DFT results

At the DD-PBE0 level, amorphous Ga-Zn oxide (Ga:Zn = 5:1) (remark: a learned potential made the glass; larger cells give narrower gaps) shows a theoretical gap measured between the tail states of 4.72 eV.

At the DD-PBE0 on r2SCAN+rVV10 cells level, borosilicate glass with four B to 15 Si (remark: the glass is a bond-switching model) shows a theoretical gap including Urbach-type tail states of 10.54 eV.